Computed values

| Formula | Symmetry | Method | Result |
|---|---|---|---|
| F7 K1 Sn1 Zr1 | Cmcm, no. 63 | r²SCAN+rVV10 | lowest optical vibration -83 cm⁻¹; highest vibration at Γ, with the longitudinal shift 598 cm⁻¹ |
| K3SbTe3 | P213 | r²SCAN+rVV10 | lowest optical vibration 29 cm⁻¹; highest vibration at Γ, with the longitudinal shift 177 cm⁻¹ |
| I6 Ra2 Sr1 | Immm, no. 71 | r²SCAN+rVV10 | lowest optical vibration 36 cm⁻¹; top vibration frequency 119 cm⁻¹ |
| VO2F | Cc | r²SCAN+rVV10 | lowest optical vibration 101 cm⁻¹; highest vibration at Γ, with the longitudinal shift 1049 cm⁻¹ |
| alpha-ZrNCl | Pmmn, no. 59 | r²SCAN+rVV10 | lowest optical vibration 81 cm⁻¹; highest vibration at Γ, with the longitudinal shift 726 cm⁻¹ |
| Br8 Ca1 Pb3 | Pm-3m, no. 221 | r²SCAN+rVV10 | lowest optical vibration -26 cm⁻¹; top vibration frequency 170 cm⁻¹ |
| tetragonal TlInSe2 | - | r²SCAN+rVV10 | lowest optical vibration 21 cm⁻¹; highest vibration at Γ, with the longitudinal shift 235 cm⁻¹ |
| P1 Pd1 Sc1 | F-43m, no. 216 | r²SCAN+rVV10 | lowest optical vibration 223 cm⁻¹; highest vibration at Γ, with the longitudinal shift 284 cm⁻¹ |
| rosiaite (PbSb2O6) | - | r²SCAN+rVV10 | lowest optical vibration 79 cm⁻¹; lowest polar vibration 79 cm⁻¹; width of negative permittivity between 30 and 330 cm⁻¹ 13 cm⁻¹ |
| Cl2 In1 Na1 | P4/mmm, no. 123 | r²SCAN+rVV10 | lowest optical vibration -51 cm⁻¹; highest vibration at Γ, with the longitudinal shift 209 cm⁻¹ |
| Ac1 K1 O2 | R-3m, no. 166 | r²SCAN+rVV10 | lowest optical vibration 85 cm⁻¹; highest vibration at Γ, with the longitudinal shift 469 cm⁻¹; total width of the hyperbolic ranges 129 cm⁻¹; lowest polar vibration 85 cm⁻¹ |
| SrZnAsF | P4/nmm | r²SCAN+rVV10 | lowest optical vibration 77 cm⁻¹; highest vibration at Γ, with the longitudinal shift 379 cm⁻¹; total width of the hyperbolic ranges 190 cm⁻¹ |